Calculated properties

* ordered Mg0.5Zn1.5Ni (P6/mmm): PET-OMat-S (machine-learned potential) (remark: without LO-TO splitting) top optical phonon 308 cm⁻¹